DFT results

| crystal | symmetry | theory | result |
|---|---|---|---|
| YRuGa | P-6m2, hexagonal | DFT-r2SCAN | calculated energy band gap 0.00 eV |
| NbTa4 | I4/mmm, tetragonal | DFT-PBEsol | room-temperature resistivity 15.4 μΩ·cm |